r²SCAN+rVV10 with PBEsol's Born charges and ε∞ run on rutile phase of TiO2, (001)-oriented film under -1% biaxial strain, space group P42/mnm, axes of the ideal rutile cell with a ≤ b, single domain, 0 K, constant strain (remark: this method missed its lab check; undoped rutile TiO2 comes out much too soft) finished: effective out-of-plane k value over ±1 MV/cm = 261, field-induced polarization perpendicular to the film at 1 MV/cm = 22.98 μC/cm2, stored energy density U (E = 1 MV/cm, out of plane) = 10.34 J/cm³